## scheelite strontium tungsten oxide
TASK results
calculated lowest direct bandgap: 5.519 eV

## TiP₂O₆F₂ in P3̄m1, (0001) in-plane biaxial strain of +1.5%
optB88-vdW results
calculated lowest direct bandgap: 2.295 eV

## In₂AlAs₃ in Imm2
vdW-DF3-opt2 results
remark: doubtful: the gap is so narrow that the bands may be crossed or inverted
calculated lowest direct bandgap: 0.084 eV

## CaAl₂Te₄ in P4/nbm
LDA results
calculated lowest direct bandgap: 1.345 eV